First-principles data

tetragonal MnCoCu2Te4 (space group P-42m, #111) by DFT (PBEsol) → formation energy from the elements -0.06 eV per atom
tetragonal Pt4Ru5 (space group I4/mmm, #139) by DFT (LDA) (remark: doubtful: the k-mesh, or the interpolation on it, may be too coarse) → density of electronic states g(E) within roughly 0.2 eV on either side of the Fermi level 1.188 states/eV per atom